First-principles data

We ran r2SCAN on a V3Rh contact on CdZnTe2(001) and found that its energy per unit interface area is 1.35 J/m^2.
We ran r2SCAN+rVV10 on a film of Rh(111) on fluorite-type PbF2(111) (remark: this method failed a lab check: a work of adhesion's change between two substrates) and found that its interfacial cleavage energy is 0.89 J/m^2, its interfacial work of adhesion (bounded above by 2γ of the metal) is 0.89 J/m^2 and its contact angle is 132 deg.
When an Ag(110) contact to h-BN monolayer is calculated with r2SCAN+rVV10 with HSE06 band edges, the n-SBH is 2.261 eV and the p-SBH is 3.36 eV.
When P21/c MoO2(10-1) on R-3m Bi2Te3(0001) is calculated with r2SCAN+rVV10 (remark: this method failed a lab check: work of separation), the work of separation (WoS) is 0.22 J/m^2.
When a Pd3B contact on 6H-SiC(0001) is calculated with r2SCAN with HSE06 band edges (remark: this method failed its lab check), the n-SBH is 1.06 eV and the p-SBH is 1.85 eV.
When a film of trigonal Sb2Te(0001) on cubic CuCl(110) is calculated with r2SCAN+rVV10 (remark: this method failed a lab check: work of separation), the work of separation (WoS) is 0.28 J/m^2.
When Pa-3 PdAs2(110) on Fm-3m CaO(100) is calculated with r2SCAN+rVV10 with HSE06 band edges (remark: this method failed a lab check: a barrier's change between two metals on one substrate), the n-SBH is 2.74 eV and the p-SBH is 2.57 eV.
We ran r2SCAN with HSE06 band edges on TaCo2Ga on 6H-SiC(000-1) (remark: this method failed its lab check) and found that its n-SBH is 0.91 eV and its p-SBH is 2.00 eV.